Calculated properties

bilayer of MoSSe (S-Mo-Se from the bottom) in AbA BcB stacking, sites labeled bottom to top, uppercase for anions and lowercase for cations / HSE06 on r²SCAN+rVV10 geometries (remark: not checked against measurements) / theoretical band gap: 1.26 eV
monoclinic (P21/c) ZrO2 with Sc on 6.25% of the cation sites and compensating vacancies on 1.56% of the O sites, clamped to the polar phase's (001) plane at -2% biaxial strain, in its own lowest orientation, one quasi-random Zr30Sc2O63 cell / HSE06 on r²SCAN+rVV10 geometries (remark: not checked against measurements) / theoretical band gap (counting any defect levels): 5.07 eV
layered hexagonal (held flat) Al0.75Sc0.25N with B on 8.33% of the cation sites, clamped to the wurtzite phase's (0001) plane at +2% biaxial strain, one quasi-random Al32Sc12B4N48 cell / HSE06 on r²SCAN+rVV10 geometries (remark: this method missed its lab check) / theoretical band gap (counting any defect levels): 2.85 eV
polar orthorhombic (Pca21) Hf0.5Zr0.5O2 with Al on 6.25% of the cation sites and compensating vacancies on 1.56% of the O sites, (001) film at -2% biaxial strain, one quasi-random Hf15Zr15Al2O63 cell, lowest unconstrained path found for polarization reversal in 32 formula units / HSE06 on r²SCAN+rVV10 geometries / theoretical band gap (at the transition state): 5.07 eV
ZrO$_{2}$ with the monoclinic P21/c structure, Sr acceptors on 3.12% of the cation sublattice, O-site vacancies (1.56%) providing charge compensation, on a (001) polar-phase template at -3% epitaxial strain, in its own energetically favored orientation, one Zr$_{31}$SrO$_{63}$ quasirandom configuration / HSE06 on r²SCAN+rVV10 geometries (remark: not checked against measurements) / theoretical band gap (counting any defect levels): 5.30 eV
scandium-doped HfO$_{2}$ in the polar Pca2_1 phase, Sc on 6.25% of cation sites with compensating V_O on 1.56% of O sites, (001) growth plane, +1% biaxial strain, disorder represented by a single quasi-random Hf$_{30}$Sc$_{2}$O$_{63}$ supercell / HSE06 on r²SCAN+rVV10 geometries (remark: not checked against measurements) / theoretical band gap (counting any defect levels): 5.06 eV
planar-constrained hexagonal h-Al$_{0.75}$Sc$_{0.25}$N with 4.17% of the cations replaced by In, fully relaxed Al$_{34}$Sc$_{12}$In$_{2}$N$_{48}$ supercell, one special quasi-random structure / HSE06 on r²SCAN+rVV10 geometries (remark: this method missed its lab check) / theoretical band gap (counting any defect levels): 3.14 eV
tetragonal polymorph of ZrO$_{2}$ (P42/nmc) with germanium replacing 6.25% of the host cations, on a (111) polar-phase template at -1% epitaxial strain, in its own energetically favored orientation, one Zr$_{30}$Ge$_{2}$O$_{64}$ quasirandom configuration / DFT (r2SCAN) (remark: not checked against measurements) / theoretical band gap (counting any defect levels): 4.71 eV